Calculated properties

amorphous In-Ga oxide (In:Ga = 1:5), O atom (neighbours Ga at 1.80 Å (which has 4 O), Ga at 1.86 Å (5 O), In at 2.14 Å (4 O); 3.3 Å from the defect) at an O vacancy with one H 2.8 Å away (charge 0; as H on metal; the missing O was bonded to 1 In and 2 Ga; the metals nearest to the vacant site are Ga at 2.1 Å, In at 2.2 Å, Ga at 2.6 Å, In at 2.8 Å and Ga at 3.2 Å) by LAK on r²SCAN geometries (remark: not checked against measurements; a learned potential made the glass; this form is never the stable one in HSE06) → Fermi contact coupling A_iso of ¹⁷O -110 MHz, ¹⁷O hyperfine coupling Axx (smallest-magnitude principal value) -96.0 MHz, intermediate-magnitude principal value of the ¹⁷O hyperfine tensor -97.0 MHz, principal value of A(¹⁷O) with the largest magnitude -135 MHz
amorphous Ga-Zn oxide (Ga:Zn = 1:1), O atom (neighbours Ga at 1.90 Å (which has 4 O), Zn at 1.99 Å (3 O), Zn at 2.02 Å (4 O), Zn at 2.12 Å (4 O); 3.71 Å from the defect) at an O vacancy holding one H (charge 0; as H on metal; the missing O was bonded to 2 Ga and 1 Zn; nearest metals Ga at 1.7 Å, Ga at 1.9 Å, Zn at 2.3 Å, Zn at 3.0 Å and Zn at 3.3 Å) by LAK on r²SCAN geometries (remark: not checked against measurements; a learned potential made the glass; it may ionize in a larger cell; this form is never the stable one in HSE06) → Fermi contact coupling A_iso of ¹⁷O -42.0 MHz, ¹⁷O hyperfine coupling Axx (smallest-magnitude principal value) -37.3 MHz, intermediate-magnitude principal value of the ¹⁷O hyperfine tensor -37.5 MHz, principal value of A(¹⁷O) with the largest magnitude -51.0 MHz